First-principles data

r2SCAN predicts that a TiVW2(100) slab (Fm-3m, cubic) has a surface formation energy of 2.84 J m-2. r2SCAN+rVV10 gives a Sr5Bi2Sb2(001) slab (Cmce, orthorhombic) a surface formation energy of 0.59 J m-2. r2SCAN+rVV10 gives an Y5Ge4Se14(1-10) slab (P1, triclinic) a surface formation energy of 0.53 J m-2. r2SCAN predicts that the (101) face of barium monogermanide (BaGe) (P21/c, monoclinic) has a surface formation energy of 0.49 J m-2.